First-principles data

amorphous InGaZnO4, Ga atom (neighbours O at 1.88, 1.92, 2.00 and 2.14 Å; H at 1.60 Å; nearest metal Ga at 3.06 Å; 1.6 Å from the defect) at interstitial H (charge -1; as H on metal; nearest metals Ga at 1.6 Å, Ga at 2.6 Å, In at 2.7 Å, Zn at 2.9 Å and Ga at 3.0 Å) | HSE06 ΔSCF on r²SCAN geometries (remark: not checked against measurements; a learned potential made the glass; usually not the lowest form at this charge; without the cell's charged background, about 0.2 eV higher per unit of positive charge) | ΔBE(Ga 2p) relative to the Ga mean in the defect-free film: -0.52 eV